Compound	Space group	System	Theory	Remark	Result
elemental silicon (Si)	-	O at an interstitial site paired with a substitutional N dopant, charge -1, C1 symmetry, local vibrational mode: the 2nd highest of 4	HSE06 at r²SCAN's lattice	-	harmonic vibrational frequency (64-site supercell, single k-point) 775 cm-1
alpha-aluminium oxide	No. 167	O self-interstitial paired with H at an interstitial site, charge -1, C1 symmetry, local vibrational mode: the 4th highest of 5	r2SCAN meta-GGA	its lab check passed, but had no case like this	harmonic frequency 1004 cm-1; harmonic wavenumber after ¹⁶O → ¹⁸O isotopic substitution of the defect's oxygen 994 cm-1; ω_harm (¹⁶O → ¹⁸O at an O 2.14 Å from the defect O) 978 cm-1
a-SiO2 with 4.1 surface OH sites per nm²	-	band of the bend of OH bonded to Si (mixed with the Si-O stretch of OH bonded to Si; the 2nd highest in wavenumber of 4 such; one mode per cell) at the reacting site after the step O-H* + O-MoCl4* → (O)2MoCl3* + HCl (earlier: MoCl5 binds at O-H and loses Cl as HCl), cell covering 1.5 square nanometres	r²SCAN+rVV10	such values missed their lab check in r2SCAN+rVV10; one small patch, and a learned potential made the glass; the product may have lower forms	harmonic vibrational frequency 906 cm-1
hydroxylated monoclinic HfO2(-111), with 2.3 terminal OH and 2.3 bridging OH per nm²	-	band of the bend of OH bonded to two Hf (mixed with the skeletal bend at OH bonded to two Hf; symmetric Hf-O stretch of OH bonded to two Hf; the 5th highest in wavenumber of 5 such; 2 modes per cell) at the reacting site after the step O-H* + HfBr4 → O-HfBr3* + HBr, 1.3 nm² cell	r²SCAN+rVV10	such values missed their lab check in r2SCAN+rVV10; the product may have lower forms; less sure, as it couples to atoms that were held	harmonic freq. (intensity-weighted avg.) 488 cm-1; harmonic band position after H → D exchange 438 cm-1